compound  symmetry  case  method  remark  EA [eV]  measured
lanthanum copper oxyselenide(100) surface  P4/nmm, tetragonal  film 8.0 angstroms in thickness  revTPSS  -  2.11  -
Na2Te  Fm-3m  (111) surface, 16.4 Å film  DFT-LDA  -  2.19  -
Pb4SSeTe2(010) surface  C2/m, monoclinic  film 4.4 angstroms in thickness  GGA-PBEsol  -  3.43  -
digold trioxide(010) surface  Fdd2, orthorhombic  film 9.6 angstroms in thickness  GGA-PBEsol  -  6.34  -
InAlP2(100) surface  Pmn21, orthorhombic  film 6.0 angstroms in thickness  HSE  -  4.08  -
HfZrS4  C2/m, monoclinic  2D form, 3-layer slab  DFT-LDA  -  5.63  -
Ga2AlAs3  Imm2  (100) surface, 10.2 Å film  vdW-DF-C09  -  4.16  -
MgSiO3  C2/m  (100) surface, 18.8 Å film  HSE06@PBE  -  2.83  -
In2SeS(100) surface  Pmn21, orthorhombic  film 6.1 angstroms in thickness  GGA-PBE  -  4.61  -
skippenite (Bi2Se2Te)  R-3m, rhombohedral  2D form, 1L  DFT-LDA  -  4.90  -
CdI2-type magnesium diiodide  -  2D form, 2-layer slab  HSE06@PBE  -  2.40  -
GeO2  -  (001) film, about 11 Å thick, with Se for the outermost O  r²SCAN  -  5.01  -
MgCd3O4(010) surface  Amm2, orthorhombic  film 8.7 angstroms in thickness  GGA-PBEsol  -  5.39  -
MgCdSe2(11-20) surface  P3m1, trigonal  film 10.7 angstroms in thickness  GGA-PBEsol  -  4.06  -
SnGe(0001) surface  R-3m, rhombohedral  d_slab = 14.4 Å, hydrogen termination  DFT-LDA  -  4.19  -
copper gallium disulfide(100) surface  Pmn21, orthorhombic  film 5.7 angstroms in thickness  PBE+D3  -  4.34  -
MgZn3O4  Amm2  (010) surface, 7.9 Å film  PW91  -  5.83  -
potassium bismuth disulfide(11-20) surface  R-3m, rhombohedral  film 8.2 angstroms in thickness  RPBE  -  2.21  -
hexagonal diamond elemental silicon(0001) surface  -  d_slab = 15.9 Å, hydrogen termination  GGA-PBEsol  -  3.92  -
KInS2  I-42d  (110) surface, 10.1 Å film  GGA-PBE  -  3.12  -
monoclinic zirconium oxide(010) surface  P21/c, monoclinic  film 5.2 angstroms in thickness  r2SCAN+rVV10  -  1.39  ZrO2 (phase not stated): electron affinity = 2.5 eV
In4TeSeS2  Cm, monoclinic  2D form, 1L  DFT-LDA  doubtful  4.37  -
antifluorite dimagnesium germanide(111) surface  -  film 7.3 angstroms in thickness  GGA-PBEsol  -  2.76  -
zinc-blende hafnium monocarbide(110) surface  -  film 7.1 angstroms in thickness  DFT-LDA  -  3.37  -